Calculated properties

Q: What does HSE06 (relaxed in HSE06) give for interstitial H in amorphous In-Ge-O with an In/Ge atomic ratio of 5/1 (EF at the CBM, referenced to ½H2) (remark: a learned potential made the glass; not checked against measurements; some of its traps are shallow in r2SCAN, and may ionise in a larger cell)?
A: The σ of the defect formation energy E^f over all sampled sites for q = -1 is 0.39 eV.